Calculated properties

Calculations on hexagonal MoCoSi (P-62m) (+1.5% uniaxial deformation along [11-20]) with LDA yield a density of states within about 0.2 eV of the Fermi energy of 1.135 states/eV per atom.
Calculations on a 2D sheet of La2TeI2 with PW91 yield a density of states within about 0.2 eV of the Fermi energy of 0.403 states/eV per atom.
With r2SCAN, we obtain for monoclinic BaHfGe2Cl (Cc) (+1.2% uniaxial deformation along [100]) a density of states within about 0.2 eV of the Fermi energy of 0.331 states/eV per atom, a total energy per atom referenced to zero strain of 0.529 meV per atom and a uniaxial normal stress (compression negative) of 0.670 GPa.
Calculations on Cd3PBi (Cmme) (at 1 GPa) with PBEsol (remark: doubtful) yield a density of states within about 0.2 eV of the Fermi energy of 0.330 states/eV per atom.
Calculations on orthorhombic TiSi (Cmmm) (under uniaxial strain of -2.4% in the [001] direction, other dimensions fixed) with LDA (VWN) yield a density of states within about 0.2 eV of the Fermi energy of 0.603 states/eV per atom.
With PBE, we obtain for ZrWN2 (P4/mmm) (at 4.5 GPa) a density of states within about 0.2 eV of the Fermi energy of 0.521 states/eV per atom and a Fermi-surface average of vF of 6.055 10⁵ m/s.
Calculations on tetragonal AlVAs2Br2 (I-4m2) (under biaxial strain of +2% in the (001) plane) with PBEsol (remark: doubtful) yield a density of states within about 0.2 eV of the Fermi energy of 1.036 states/eV per atom, a total energy per atom referenced to zero strain of 8.313 meV per atom and a ⟨σ∥⟩ (tension positive) of 2.730 GPa.
Calculations on RuAl (P-6m2) (on the lattice of CoAl) with LDA yield a density of states within about 0.2 eV of the Fermi energy of 0.480 states/eV per atom and a Fermi-surface average of vF of 6.650 10⁵ m/s.
Calculations on tetragonal FeF2 (P4_2/mnm) with PBEsol (remark: not the ground state; doubtful) yield a density of states within about 0.2 eV of the Fermi energy of 0.543 states/eV per atom.
With PBEsol, we obtain for La2PtSi6 (Amm2) a density of states within about 0.2 eV of the Fermi energy of 0.355 states/eV per atom.
With MS2, we obtain for antiperovskite La3InN (under biaxial strain of +2.4% in the (001) plane) a density of states within about 0.2 eV of the Fermi energy of 0.490 states/eV per atom.
Calculations on hexagonal NbReS4 (P-6m2) (at 1.5 GPa) with rev-vdW-DF2 yield a density of states within about 0.2 eV of the Fermi energy of 0.760 states/eV per atom.
With PBEsol, we obtain for hexagonal ZrC (P6_3mc) (remark: doubtful) a density of states within about 0.2 eV of the Fermi energy of 0.058 states/eV per atom.
Calculations on antiperovskite Cr3GaN (Pm-3m) (-1% biaxial strain in the (001) plane) with SCAN yield a density of states within about 0.2 eV of the Fermi energy of 0.857 states/eV per atom.
With vdW-DF-cx, we obtain for monoclinic PtPdNi2Ge4 (Pm) (+1.5% [100]/[010] shear strain) a density of states within about 0.2 eV of the Fermi energy of 0.348 states/eV per atom.
Calculations on TaSiC2 (P63mc) with PBE yield a density of states within about 0.2 eV of the Fermi energy of 0.344 states/eV per atom.